Within PET-MAD-S 1.6+D3(BJ) (machine-learned potential), ZrTiO4 (space group Cmmm) (+1.5% uniaxial strain along [001]) is found to have a total energy per atom referenced to zero strain of 2.745 meV atom⁻¹ and a uniaxial tensile stress (negative in compression) of 5.168 GPa.
Within GGA-PBEsol, h-NSc (ε_[0001] = -2%, uniaxial) is found to have a total energy per atom referenced to zero strain of 6.242 meV atom⁻¹ and a uniaxial tensile stress (negative in compression) of -7.666 GPa.
WP2 (space group C2/m) (-0.75% uniaxial strain along [100]) was studied in PET-OMat-S (machine-learned potential), where its total energy per atom referenced to zero strain equals 0.766 meV atom⁻¹ and its uniaxial tensile stress (negative in compression) equals -2.246 GPa.
As3Bi7 (space group Cm) (biaxially strained by -2% in the (010) plane) was studied in LDA, where its total energy per atom referenced to zero strain equals 6.274 meV atom⁻¹ and its mean biaxial stress (tension positive) equals -1.685 GPa.